With HSE06-D3(BJ)//r²SCAN+rVV10, we obtain for the reaction O-H* + TiCl4 → O-TiCl3* + HCl (first ligand exchange) on hydroxylated hexagonal La<sub>2</sub>O<sub>3</sub>(0001) at a coverage of 10.0 OH per nm² (periodic surface cell, 1.20 nm²) (remark: not checked against measurements; other bonds change too) an adsorption energy before reaction (negative if bound) of -3.96 eV. With PBEsol on r²SCAN geometries, we obtain for an extra Li atom in amorphous Ru50Zr50 (relaxed from the largest voids, mean over sites) (remark: the same calculation in r2SCAN missed its lab check; a learned potential made the glass; single hops understate the barrier to diffusion) a single-hop diffusion barrier, easiest hop of 0.88 eV. With rev-vdW-DF2, we obtain for solid Ti(C13H21)2H (C13H21 has SMILES Cc1c(C)c(C)[c-](C(C)(C)C)c1C) (ordered representation of a disordered molecular crystal, in space group P-1, primitive cell containing 4 formula units) a mean Ti-C bond length of 2.363 Å, a nearest C–H distance between neighboring molecules of 2.51 Å, an intermolecular d<sub>min</sub>(H···H) of 2.08 Å and an intermolecular d<sub>min</sub>(C···C) of 3.49 Å. Calculations on an In atom (bonded to 6 O; 3.94 Å from the defect) at an O vacancy holding one H (charge -1; as H on metal; the missing O was bonded to 1 In and 3 Zn; nearest metals Zn at 1.9 Å, Zn at 2.0 Å, Zn at 2.1 Å, In at 2.6 Å and Zn at 3.1 Å) in amorphous In-Zn-O with In:Zn = 1:5 with HSE06 on r²SCAN geometries (remark: such values missed their lab check, which had only other elements; a learned potential made the glass; metals trap two of the electrons, and in HSE06 such forms are almost never as stable as charge +1) yield a ¹¹⁵In nuclear quadrupole coupling constant (C_Q) of 213 MHz. With HSE06-D3(BJ)//r²SCAN+rVV10 with a ωB97M-V cluster correction, we obtain for the etch step (*Si)3Si(OH) + H2O(g) + H2O(g) → (*Si)2Si(OH)2 + *SiH + H2O(g) (H2O breaking the Si-Si back bond, with a second H2O as the proton's relay) on OH-terminated Si(111) (one OH per top-layer Si) (supercell cross-section 1.15 nm²) (remark: r2SCAN+rVV10 missed its lab check on barriers; a barrierless path may exist; a higher saddle may lie on the way; the saddle covers only a later part of the step; the saddle covers only part of the step) an E<sub>a</sub>,rev (from adsorbed products) of 2.16 eV. Calculations on the gas-phase protolysis Ru(CH3)Cp(CO)2 + N2H4 → Ru(NH2NH)(CH3)(CO)2 + CpH with r²SCAN-D4//ωB97X-D3(BJ) (remark: the same calculation in ωB97M-V missed its lab check on activation energies; the saddle lies below the separated products) yield an activation enthalpy at 298 K relative to the separated reactants on the singlet surface of 63.6 kJ/mol. Calculations on silicon–oxygen bond rupture by the combined action of HF and H<sub>3</sub>PO<sub>4</sub> in water for the Si(CH<sub>3</sub>)(OH)<sub>2</sub>–OSi(OH)<sub>3</sub> cluster representing a low-k organosilicate (1 M pre-complexed etchant, +3 explicit H2O, associative route) with r²SCAN-D4/SMD//B3LYP-D4 (remark: this method missed its lab check; in ωB97M-V/SMD it lies below a neighboring minimum, so is no barrier from that side) yield a free-energy change from the separated reactants to the second transition state (Si–O bond scission accompanied by hydrogen transfer) at 25 °C of 40.4 kJ/mol. With optB86b-vdW, we obtain for a bilayer of α-In2Se3-type In2S3 (fourfold side up) on α-In2Se3-type In2S3 (fourfold side down) in AbBcA BaCcB stacking (at -4% biaxial strain, sites lettered from the bottom, anions in capitals) (remark: not checked against measurements; a layer's own planes slip at some shifts, so it may keep its form only by symmetry) an E<sub>VBM</sub> − E<sub>vac</sub> (top side) of -5.366 eV and an E<sub>CBM</sub> − E<sub>vac</sub> (top side) of -4.378 eV.